Calculated properties

Sr3Ta2O7 (I4/mmm, No. 139), neutral missing O atom (v_O) (site 3 of 3), 24-site supercell by DFT (r2SCAN) → mean outward NN displacement Δr around the defect -0.404 Å, largest atomic shift in the host crystal 0.406 Å
Cd4Zn3S4Se3 (R3m, No. 160), neutral missing Zn atom (v_Zn) (next to 4 S), 42-site supercell by DFT (r2SCAN) → mean outward NN displacement Δr around the defect 0.133 Å, largest atomic shift in the host crystal 0.266 Å
Y4SbBi3 (P2/c, No. 13), neutral missing Bi atom (v_Bi) (site 1 of 3), 32-site supercell by DFT (r2SCAN) → mean outward NN displacement Δr around the defect 0.032 Å, largest atomic shift in the host crystal 0.039 Å
Nb5Ge (Cmmm, No. 65), neutral missing Nb atom (v_Nb) (site 2 of 3), 24-site supercell by DFT (r2SCAN) (remark: doubtful: the result may have an error that comes from the set-up or the analysis) → mean outward NN displacement Δr around the defect -0.015 Å
In6AlP7 (Cm, No. 8), neutral missing P atom (v_P) (site 4 of 4), 28-site supercell by DFT (r2SCAN) → mean outward NN displacement Δr around the defect -0.134 Å, largest atomic shift in the host crystal 0.458 Å
Ba2Au3Sn4Ge (P-4m2), neutral Sn vacancy (site 1 of 3), 30-atom cell by DFT (r2SCAN) → mean outward NN displacement Δr around the defect 0.111 Å, largest atomic shift in the host crystal 0.135 Å
ScZnSn (Pnma, No. 62), neutral missing Sn atom (v_Sn), 24-site supercell by DFT (r2SCAN) → mean outward NN displacement Δr around the defect -0.353 Å, largest atomic shift in the host crystal 1.103 Å
Cd6HgS4Se3 (R3m, No. 160), neutral Hg antisite on the S site (Hg_S) (site 1 of 4), 42-site supercell by DFT (r2SCAN) → mean outward NN displacement Δr around the defect 0.247 Å, largest atomic shift in the host crystal 0.457 Å